HISS predicts that Ga4S4TeSe [Imm2, No. 44] has a calculated band gap of 3.38 eV. mTASK gives 10H-SiC [P3m1] (+1% uniaxial strain along [0001]) a calculated band gap of 2.73 eV. Experimentally, unstrained SiC (4H, P63mc) has a band gap of 3.28 eV. HSE12 predicts that BaAg4La intermetallic [F-43m, No. 216] has a calculated band gap of 0.00 eV. DD-r²SCANH gives Hf2SnS6 (hafnium tin sulfide) [C2/m, No. 12] a calculated band gap of 1.82 eV. DFT (PBEsol) gives Ta3Au [Pm-3n] (on the lattice of Hf3Au) a calculated band gap of 0.00 eV. When unstrained Ta3Au (A15, Pm-3n) is measured, the band gap is 0 eV (a metal, no gap). HSE06 hybrid DFT predicts that Sn2GeSi9 [P3m1, No. 156] (uniaxial strain ∥ [0001]: +2.4%) has a calculated band gap of 0.00 eV. HSE06 hybrid DFT predicts that Na2TlInBr4 (sodium thallium indium bromide) [P2/m, No. 10] has a calculated band gap of 3.29 eV. DD-PBE0 predicts that ordered Si0.5Sn0.5 [P63mc, No. 186] has a calculated band gap of 0.74 eV.